Task: estimate the DFT-r2SCAN result for a (11$\bar{2}$0)-oriented surface of rhombohedral ordered Zr$_{0.5}$Ti$_{0.5}$C (R$\bar{3}$m) (6.4 Å thick film).
Answer: specific surface energy 3.3 J m-2